Simulation summary

an O vacancy near the interface of Al2O3 on GaN(0001) (0.8 Å into the amorphous Al2O3 from interface 1, the Ga face, (0001), of GaN against Al2O3, total charge 0, reaction: the O vacancy + H2 → 2 H on its cations) was studied in HISS (remark: one path at one site in one model; not checked against measurements), where its forward reaction barrier equals 1.34 eV, its reverse barrier equals 2.37 eV and its energy of the final state relative to the initial state equals -1.03 eV.

Within HISS, Si₃N₄/Si(001) interface with a nearby nitrogen vacancy (0.1 Å into the Si from interface 1, total charge +2, reaction: H in the N vacancy → the vacancy + H on a nearby anion) (remark: one path at one site in one model; not checked against measurements) is found to have a forward reaction barrier of 2.65 eV.

a Si dangling bond (backed by one Ge, one O and one Si) near the interface of HfO2/SiO2 on Si0.75Ge0.25(001) strained to Si (0.6 Å into the Si0.75Ge0.25 from interface 1, the upper (001) face of Si0.75Ge0.25 against SiO2, total charge 0, reaction: Si• + H2S → Si-SH + H) was studied in HSE06 (remark: one path at one site in one model; the released atom ends up bonded, not free; an end point may not be fully relaxed; more than one step, with one saddle converged; not checked against measurements), where its forward reaction barrier equals 0.35 eV.

an As dangling bond (backed by one As, one Ga and one In) near the interface of Al2O3 on As-terminated In0.5Ga0.5As(001) (1.4 Å into the In0.5Ga0.5As from interface 2, the lower As-terminated (001) face of In0.5Ga0.5As against Al2O3, total charge 0, reaction: among the atoms of As• + HF, a step that breaks As-H and forms As-H) was studied in LC-ωPBE (remark: one path at one site in one model; a more direct path may be much lower; the dangling bond's spin starts on another atom; more than one step, with one saddle converged; not checked against measurements), where its forward reaction barrier equals 2.92 eV.

an O vacancy near the interface of amorphous Al2O3 on amorphous InGaZn4O7 (2.2 Å into the amorphous InGaZn4O7 from interface 1, total charge +1, reaction: H in the O vacancy → the vacancy + H on a nearby anion) was studied in r2SCAN (remark: one path at one site in one model; not checked against measurements), where its forward reaction barrier equals 1.52 eV, its reverse barrier equals 1.57 eV and its energy of the final state relative to the initial state equals -0.05 eV.

Within HISS, V_O near the orthorhombic Hf₀.₅Zr₀.₅O₂(100)/amorphous SiO₂ interface (5.9 Å into the orthorhombic Hf0.5Zr0.5O2 from interface 1, total charge +1, reaction: H in the O vacancy → the vacancy + H on a nearby anion) (remark: one path at one site in one model; not checked against measurements) is found to have a forward reaction barrier of 3.01 eV, a reverse barrier of 0.12 eV and an energy of the final state relative to the initial state of 2.89 eV.

Within HISS, trivalent Si center back-bonded to two Si atoms and one O atom near the Si(001)/SiO₂ interface (1.2 Å into the Si from interface 1, total charge 0, reaction: Si-H → bare Si + H in a nearby bond) (remark: one path at one site in one model; the same calculation in HSE06 missed its lab check) is found to have a forward reaction barrier of 3.21 eV, a reverse barrier of 0.59 eV and an energy of the final state relative to the initial state of 2.62 eV.

a regular Si-Si bond near the interface of Si4O5N2 on Si(001) (0.1 Å into the amorphous Si4O5N2 from interface 2, total charge +1, reaction: Si-H-Si → Si-Si + H on a nearby anion) was studied in r2SCAN (remark: one path at one site in one model; an end point may not be fully relaxed; more than one step, with one saddle converged; the path dips below its start; not checked against measurements), where its forward reaction barrier equals 1.01 eV.

a •N=Si2 center near the Si₃N₄ interface with polar GaN surfaces (5.5 Å into the amorphous Si3N4 from interface 1, the Ga face, (0001), of GaN against Si3N4, total charge 0, reaction: N• + H2 → N-H + H) was studied in HISS (remark: one path at one site in one model; an end point may not be fully relaxed; more than one step, with one saddle converged; not checked against measurements), where its forward reaction barrier equals 0.11 eV.

A Si dangling bond (backed by two Si and one Ge, a model of the Pb1 centre) near the interface of SiO2 on Si0.5Ge0.5(001) strained to Si (1.0 Å into the Si0.5Ge0.5 from interface 1, total charge +1, reaction: Si-H + H on an anion → bare Si + H2) was studied in r2SCAN (remark: one path at one site in one model; the reactants have a lower arrangement; a lower spin state wasn't relaxed; the same calculation in HSE06 missed its lab check), where its forward reaction barrier equals 0.22 eV.

Within r2SCAN+rVV10, a threefold-coordinated N with a dangling bond (bonded to three Ga) near SiO₂/GaN interfaces on polar GaN faces (1.0 Å into the GaN from interface 2, the N face, (000-1), of GaN against SiO2, total charge 0, reaction: among the atoms of N-H + H′2, a step that breaks H-H and forms N-H and Si-H) (remark: one path at one site in one model; a more direct path may be much lower; not checked against measurements) is found to have a forward reaction barrier of 0.91 eV and a reverse barrier of 0.75 eV.

a Si dangling bond with three Si back-bonds in the near-interface region of Si(001) covered by HfSiO₄ (0.5 Å into the Si from interface 2, the lower (001) face of Si against HfSiO4, total charge 0, reaction: Si• + H2 → Si-H + H) was studied in HSE06 (remark: one path at one site in one model; the released atom ends up bonded, not free; an end point may not be fully relaxed; more than one step, with one saddle converged; this method missed its lab check), where its forward reaction barrier equals 1.05 eV.